According to r2SCAN, orthorhombic BiNbO4 (Cmc21) (biaxially strained by +1.5% in the (001) plane, cell otherwise fixed) (remark: doubtful) has a conduction-band effective mass of 1.04 m_e.

At the r2SCAN level, orthorhombic CdInBr3 (Pnma) (in the MgInBr3 lattice) shows a conduction-band effective mass of 0.55 m_e.

At the r2SCAN level, YLa3O6 (R-3) shows a conduction-band effective mass of 0.62 m_e.

At the HSE06 level, monoclinic SrTa2O6 (C2/m) ((100) plane strained biaxially by +0.5%) shows a conduction-band effective mass of 1.10 m_e.

According to PBEsol, tetragonal zircon BiVO4 (I41/amd) (+2.4% biaxial strain in the (001) plane, other dimensions held) has a conduction-band effective mass of 1.39 m_e.

According to r2SCAN, tetragonal RbGaHf2O6 (P4/mmm) has a conduction-band effective mass of 0.48 m_e.

According to BEEF-vdW, cubic Li6PO5Cl (F-43m) has a conduction-band effective mass of 0.59 m_e.

According to rVV10, C2N2Te (Cmce) has a conduction-band effective mass of 1.09 m_e.

According to rVV10, orthorhombic C2H6S2 (P212121) has a conduction-band effective mass of 1.56 m_e.

At the vdW-DF-cx level, triclinic C32H30O8S2 (P-1) (at 1 GPa) (remark: doubtful: the result may have an error that comes from the set-up or the analysis) shows a conduction-band effective mass of 4.20 m_e.

At the LDA level, tetragonal Mg3Sn2ZnO6 (P4mm) (at 1.5 GPa) shows a conduction-band effective mass of 0.34 m_e.

At the r2SCAN level, orthorhombic Zn3HgSe4 (Fmm2) (ordered variant in Amm2) shows a conduction-band effective mass of 0.09 m_e.

At the PBEsol level, tetragonal Sc2GaAl2N5 (I-4m2) shows a conduction-band effective mass of 0.76 m_e.

At the r2SCAN level, rhombohedral In5BAlN7 (R3m) (remark: doubtful) shows a conduction-band effective mass of 0.35 m_e.

According to r2SCAN+D3(BJ)-ATM, triclinic C4H12F4O2Se2Sn2 (P-1) (uniaxial [100] strain of +2.4%) has a conduction-band effective mass of 1.76 m_e.

According to PBEsol, tetragonal Al8P2As4BiSb (I-42m) has a conduction-band effective mass of 0.29 m_e.

At the HSE06 level, rhombohedral Sc2Se2S (R3m) shows a conduction-band effective mass of 0.63 m_e.

At the r2SCAN level, hexagonal KSrGeO3F (P-6m2) shows a conduction-band effective mass of 0.55 m_e.

At the HSE06+D3(BJ) level, monoclinic C31H19N3 (Cc) shows a conduction-band effective mass of 5.58 m_e.

According to rVV10, C6H5BrN2 (P-1) (at 4 GPa) (remark: doubtful) has a conduction-band effective mass of 1.34 m_e.

According to r2SCAN+rVV10, tetragonal Tl2MnSiS4 (I-42m) (in the Tl2MnSiSe4 lattice) has a conduction-band effective mass of 0.34 m_e.

At the r2SCAN level, monoclinic C10F4N4S4 (P21/c) (in the C10H4N4S4 lattice) shows a conduction-band effective mass of 2.63 m_e.

At the optB88-vdW level, orthorhombic Ba2ZnS3 (Pnma) ((001) plane strained biaxially by +1.6%) shows a conduction-band effective mass of 0.59 m_e.

At the rVV10 level, monoclinic C2H2N6O4 (P21/c) (at 6 GPa) (remark: doubtful) shows a conduction-band effective mass of 4.43 m_e.

At the rev-vdW-DF2 level, monoclinic Mg2HfZrN4 (P2/m) ((001) plane strained biaxially by -1%) (remark: doubtful) shows a conduction-band effective mass of 0.36 m_e.

According to rev-vdW-DF2, trigonal Mg2Al2Te5 (P-3m1) (remark: doubtful) has a conduction-band effective mass of 0.14 m_e.

At the mBJ level, tetragonal Mg2ZnO3 (I4/mmm) ((100) plane strained biaxially by +1%) shows a conduction-band effective mass of 0.38 m_e.

At the LDA level, GaAl4PAs4 (R3m) (on the lattice of InAl4PAs4) shows a conduction-band effective mass of 0.09 m_e.

According to r2SCAN, monoclinic Ba2SbAsO6 (Cm) has a conduction-band effective mass of 0.38 m_e.

According to LDA, monoclinic PbIBr2 (C2/m) has a conduction-band effective mass of 0.61 m_e.

According to LDA, cubic double perovskite Pb2ScNbO6 has a conduction-band effective mass of 0.27 m_e.

According to LDA, C3H12GaN (R3m) (at 6 GPa) (remark: doubtful) has a conduction-band effective mass of 1.51 m_e.